scalar-relativistic r²SCAN gives a free pair of neutral silicon and ruthenium atoms (lowest electronic state found, classical scattering, repulsive part of the potential, Si projectile on a stationary Ru target, lab-frame energy) (remark: not checked against measurements) a stopping cross section due to elastic nuclear collisions at 128 eV of 156 eV Å², a stopping cross section due to elastic nuclear collisions at 383 eV of 292 eV Å², a stopping cross section due to elastic nuclear collisions at 1278 eV of 487 eV Å² and a stopping cross section due to elastic nuclear collisions at 3834 eV of 702 eV Å². scalar-relativistic r²SCAN gives a free pair of neutral argon and copper atoms (lowest electronic state found, classical scattering, repulsive part of the potential, Cu projectile on a stationary Ar target, lab-frame energy) (remark: not checked against measurements) a stopping cross section due to elastic nuclear collisions at 259 eV of 386 eV Å², a stopping cross section due to elastic nuclear collisions at 777 eV of 683 eV Å², a stopping cross section due to elastic nuclear collisions at 2591 eV of 1210 eV Å² and a stopping cross section due to elastic nuclear collisions at 7772 eV of 1750 eV Å². scalar-relativistic r²SCAN gives a free pair of neutral helium and aluminum atoms (lowest electronic state found, classical scattering, repulsive part of the potential, Al projectile on a stationary He target, lab-frame energy) (remark: not checked against measurements) a stopping cross section due to elastic nuclear collisions at 774 eV of 193 eV Å², a stopping cross section due to elastic nuclear collisions at 2322 eV of 235 eV Å², a stopping cross section due to elastic nuclear collisions at 7741 eV of 232 eV Å² and a stopping cross section due to elastic nuclear collisions at 23223 eV of 199 eV Å². scalar-relativistic r²SCAN predicts that a free pair of neutral silicon and bismuth atoms (lowest electronic state found, classical scattering, repulsive part of the potential, Si projectile on a stationary Bi target, lab-frame energy) (remark: not checked against measurements) has a stopping cross section due to elastic nuclear collisions at 113 eV of 103 eV Å², a stopping cross section due to elastic nuclear collisions at 340 eV of 189 eV Å², a stopping cross section due to elastic nuclear collisions at 1134 eV of 336 eV Å² and a stopping cross section due to elastic nuclear collisions at 3403 eV of 502 eV Å². scalar-relativistic r²SCAN predicts that an isolated pair of neutral Mg and Te atoms (lowest electronic state found, classical scattering by the repulsive part of the potential, Te striking Mg at rest, by laboratory energy) (remark: not checked against measurements; the basis may hold a barely bound electron too tightly) has a stopping cross section due to elastic nuclear collisions at 18750 eV of 2740 eV Å². scalar-relativistic r²SCAN predicts that a free pair of neutral lithium and fluorine atoms (lowest electronic state found, classical scattering, repulsive part of the potential, F projectile on a stationary Li target, lab-frame energy) (remark: not checked against measurements) has a stopping cross section due to elastic nuclear collisions at 374 eV of 141 eV Å², a stopping cross section due to elastic nuclear collisions at 1121 eV of 172 eV Å², a stopping cross section due to elastic nuclear collisions at 3738 eV of 197 eV Å² and a stopping cross section due to elastic nuclear collisions at 11213 eV of 177 eV Å². scalar-relativistic r²SCAN gives a free pair of neutral chlorine and ruthenium atoms (lowest electronic state found, classical scattering, repulsive part of the potential, Ru projectile on a stationary Cl target, lab-frame energy) (remark: not checked against measurements) a stopping cross section due to elastic nuclear collisions at 385 eV of 551 eV Å², a stopping cross section due to elastic nuclear collisions at 1155 eV of 1050 eV Å², a stopping cross section due to elastic nuclear collisions at 3851 eV of 1830 eV Å² and a stopping cross section due to elastic nuclear collisions at 11553 eV of 2670 eV Å². scalar-relativistic r²SCAN gives an isolated pair of neutral Pd and Au atoms (lowest electronic state found, classical scattering by the repulsive part of the potential, Pd striking Au at rest, by laboratory energy) (remark: not checked against measurements) a stopping cross section due to elastic nuclear collisions at 154 eV of 381 eV Å², a stopping cross section due to elastic nuclear collisions at 462 eV of 750 eV Å², a stopping cross section due to elastic nuclear collisions at 1540 eV of 1460 eV Å² and a stopping cross section due to elastic nuclear collisions at 4621 eV of 2480 eV Å². scalar-relativistic r²SCAN predicts that a free pair of neutral krypton and osmium atoms (lowest electronic state found, classical scattering, repulsive part of the potential, Os projectile on a stationary Kr target, lab-frame energy) (remark: not checked against measurements) has a stopping cross section due to elastic nuclear collisions at 327 eV of 691 eV Å², a stopping cross section due to elastic nuclear collisions at 981 eV of 1350 eV Å², a stopping cross section due to elastic nuclear collisions at 3270 eV of 2540 eV Å² and a stopping cross section due to elastic nuclear collisions at 9810 eV of 4220 eV Å². scalar-relativistic r²SCAN predicts that an isolated pair of neutral Tc and In atoms (lowest electronic state found, classical scattering by the repulsive part of the potential, Tc striking In at rest, by laboratory energy) (remark: not checked against measurements) has a stopping cross section due to elastic nuclear collisions at 185 eV of 481 eV Å², a stopping cross section due to elastic nuclear collisions at 556 eV of 909 eV Å², a stopping cross section due to elastic nuclear collisions at 1853 eV of 1710 eV Å² and a stopping cross section due to elastic nuclear collisions at 5558 eV of 2810 eV Å². scalar-relativistic r²SCAN gives a free pair of neutral indium and mercury atoms (lowest electronic state found, classical scattering, repulsive part of the potential, Hg projectile on a stationary In target, lab-frame energy) (remark: not checked against measurements) a stopping cross section due to elastic nuclear collisions at 275 eV of 745 eV Å², a stopping cross section due to elastic nuclear collisions at 824 eV of 1470 eV Å², a stopping cross section due to elastic nuclear collisions at 2747 eV of 2810 eV Å² and a stopping cross section due to elastic nuclear collisions at 8241 eV of 4730 eV Å². scalar-relativistic r²SCAN predicts that a free pair of neutral krypton and tungsten atoms (lowest electronic state found, classical scattering, repulsive part of the potential, W projectile on a stationary Kr target, lab-frame energy) (remark: not checked against measurements) has a stopping cross section due to elastic nuclear collisions at 319 eV of 700 eV Å², a stopping cross section due to elastic nuclear collisions at 958 eV of 1330 eV Å², a stopping cross section due to elastic nuclear collisions at 3194 eV of 2470 eV Å² and a stopping cross section due to elastic nuclear collisions at 9582 eV of 4110 eV Å². scalar-relativistic r²SCAN predicts that a free pair of neutral carbon and cobalt atoms (lowest electronic state found, classical scattering, repulsive part of the potential, C projectile on a stationary Co target, lab-frame energy) (remark: not checked against measurements) has a stopping cross section due to elastic nuclear collisions at 120 eV of 59.0 eV Å², a stopping cross section due to elastic nuclear collisions at 361 eV of 107 eV Å², a stopping cross section due to elastic nuclear collisions at 1204 eV of 168 eV Å² and a stopping cross section due to elastic nuclear collisions at 3611 eV of 208 eV Å². scalar-relativistic r²SCAN predicts that a free pair of neutral scandium and chromium atoms (lowest electronic state found, classical scattering, repulsive part of the potential, Cr projectile on a stationary Sc target, lab-frame energy) (remark: not checked against measurements) has a stopping cross section due to elastic nuclear collisions at 216 eV of 320 eV Å², a stopping cross section due to elastic nuclear collisions at 647 eV of 582 eV Å², a stopping cross section due to elastic nuclear collisions at 2157 eV of 1040 eV Å² and a stopping cross section due to elastic nuclear collisions at 6470 eV of 1500 eV Å². scalar-relativistic r²SCAN gives an isolated pair of neutral F and Sc atoms (lowest electronic state found, classical scattering by the repulsive part of the potential, F striking Sc at rest, by laboratory energy) (remark: not checked against measurements) a stopping cross section due to elastic nuclear collisions at 142 eV of 130 eV Å², a stopping cross section due to elastic nuclear collisions at 427 eV of 226 eV Å², a stopping cross section due to elastic nuclear collisions at 1423 eV of 363 eV Å² and a stopping cross section due to elastic nuclear collisions at 4268 eV of 444 eV Å². scalar-relativistic r²SCAN predicts that a free pair of neutral tantalum and thallium atoms (lowest electronic state found, classical scattering, repulsive part of the potential, Tl projectile on a stationary Ta target, lab-frame energy) (remark: not checked against measurements) has a stopping cross section due to elastic nuclear collisions at 213 eV of 620 eV Å², a stopping cross section due to elastic nuclear collisions at 639 eV of 1210 eV Å², a stopping cross section due to elastic nuclear collisions at 2129 eV of 2390 eV Å² and a stopping cross section due to elastic nuclear collisions at 6388 eV of 4200 eV Å². scalar-relativistic r²SCAN predicts that a free pair of neutral nitrogen and lead atoms (lowest electronic state found, classical scattering, repulsive part of the potential, Pb projectile on a stationary N target, lab-frame energy) (remark: not checked against measurements) has a stopping cross section due to elastic nuclear collisions at 1579 eV of 598 eV Å², a stopping cross section due to elastic nuclear collisions at 4738 eV of 1070 eV Å², a stopping cross section due to elastic nuclear collisions at 15793 eV of 1800 eV Å² and a stopping cross section due to elastic nuclear collisions at 47378 eV of 2550 eV Å². scalar-relativistic r²SCAN gives an isolated pair of neutral Hf and Pb atoms (lowest electronic state found, classical scattering by the repulsive part of the potential, Pb striking Hf at rest, by laboratory energy) (remark: not checked against measurements) a stopping cross section due to elastic nuclear collisions at 216 eV of 638 eV Å², a stopping cross section due to elastic nuclear collisions at 648 eV of 1240 eV Å², a stopping cross section due to elastic nuclear collisions at 2161 eV of 2430 eV Å² and a stopping cross section due to elastic nuclear collisions at 6483 eV of 4260 eV Å². scalar-relativistic r²SCAN predicts that a free pair of neutral cobalt and zirconium atoms (lowest electronic state found, classical scattering, repulsive part of the potential, Co projectile on a stationary Zr target, lab-frame energy) (remark: not checked against measurements) has a stopping cross section due to elastic nuclear collisions at 165 eV of 278 eV Å², a stopping cross section due to elastic nuclear collisions at 494 eV of 547 eV Å², a stopping cross section due to elastic nuclear collisions at 1646 eV of 1060 eV Å² and a stopping cross section due to elastic nuclear collisions at 4938 eV of 1670 eV Å². scalar-relativistic r²SCAN gives a free pair of neutral oxygen and molybdenum atoms (lowest electronic state found, classical scattering, repulsive part of the potential, Mo projectile on a stationary O target, lab-frame energy) (remark: not checked against measurements) a stopping cross section due to elastic nuclear collisions at 700 eV of 427 eV Å², a stopping cross section due to elastic nuclear collisions at 2099 eV of 806 eV Å², a stopping cross section due to elastic nuclear collisions at 6997 eV of 1370 eV Å² and a stopping cross section due to elastic nuclear collisions at 20992 eV of 1850 eV Å². scalar-relativistic r²SCAN predicts that a free pair of neutral xenon and lead atoms (lowest electronic state found, classical scattering, repulsive part of the potential, Pb projectile on a stationary Xe target, lab-frame energy) (remark: not checked against measurements) has a stopping cross section due to elastic nuclear collisions at 258 eV of 794 eV Å², a stopping cross section due to elastic nuclear collisions at 773 eV of 1520 eV Å², a stopping cross section due to elastic nuclear collisions at 2578 eV of 2920 eV Å² and a stopping cross section due to elastic nuclear collisions at 7734 eV of 4860 eV Å². scalar-relativistic r²SCAN predicts that a free pair of neutral cadmium and tantalum atoms (lowest electronic state found, classical scattering, repulsive part of the potential, Cd projectile on a stationary Ta target, lab-frame energy) (remark: not checked against measurements) has a stopping cross section due to elastic nuclear collisions at 162 eV of 405 eV Å², a stopping cross section due to elastic nuclear collisions at 486 eV of 786 eV Å², a stopping cross section due to elastic nuclear collisions at 1621 eV of 1530 eV Å² and a stopping cross section due to elastic nuclear collisions at 4864 eV of 2600 eV Å². scalar-relativistic r²SCAN gives an isolated pair of neutral Li and Lu atoms (lowest electronic state found, classical scattering by the repulsive part of the potential, Li striking Lu at rest, by laboratory energy) (remark: not checked against measurements) a stopping cross section due to elastic nuclear collisions at 104 eV of 16.2 eV Å², a stopping cross section due to elastic nuclear collisions at 312 eV of 25.5 eV Å², a stopping cross section due to elastic nuclear collisions at 1040 eV of 38.3 eV Å² and a stopping cross section due to elastic nuclear collisions at 3119 eV of 48.7 eV Å². scalar-relativistic r²SCAN predicts that a free pair of neutral aluminum and calcium atoms (lowest electronic state found, classical scattering, repulsive part of the potential, Al projectile on a stationary Ca target, lab-frame energy) (remark: not checked against measurements) has a stopping cross section due to elastic nuclear collisions at 167 eV of 269 eV Å², a stopping cross section due to elastic nuclear collisions at 502 eV of 422 eV Å², a stopping cross section due to elastic nuclear collisions at 1673 eV of 608 eV Å² and a stopping cross section due to elastic nuclear collisions at 5020 eV of 785 eV Å².